PdAgAu2 (space group P4/mmm) by r2SCAN → mean Bader atomic volume of palladium 15.9 Å^3, mean Bader atomic volume of silver 15.0 Å^3, mean Bader atomic volume of gold 18.0 Å^3